DFT results

When CoN2F2 (space group P-3m1) is calculated with r2SCAN+rVV10, the calculated min. direct gap is 2.02 eV.
We ran HSE06 on K₂SrThTe₄ (space group P2/m, monoclinic) and found that its calculated min. direct gap is 1.95 eV, its calculated electronic band gap E_g with SOC included is 1.74 eV and its calculated lowest direct bandgap including spin-orbit interaction is 1.74 eV.
When LiTiCoSi (space group F4̄3m, cubic) is calculated with HSE06, the calculated min. direct gap is 2.42 eV and the calculated electronic band gap E_g with SOC included is 1.96 eV.
When KSr₂NpBr₈ (space group P2/m, monoclinic) is calculated with HSE06, the calculated min. direct gap is 3.79 eV.
We ran HSE06 on LiMnTiF₆ (space group P321, trigonal) and found that its calculated min. direct gap is 3.38 eV.
We ran HSE06 on YAg₃P₂S₈ (space group C2/c, monoclinic) and found that its calculated min. direct gap is 3.06 eV and its calculated electronic band gap E_g with SOC included is 2.99 eV.
We ran r2SCAN+rVV10 on Ba₃P₂Se₈ (space group P2₁/c, monoclinic) and found that its calculated min. direct gap is 1.50 eV.
We ran HSE06 on NbSbO₅ (space group C2/c, monoclinic) and found that its calculated min. direct gap is 4.22 eV, its calculated electronic band gap E_g with SOC included is 3.83 eV and its calculated lowest direct bandgap including spin-orbit interaction is 4.22 eV.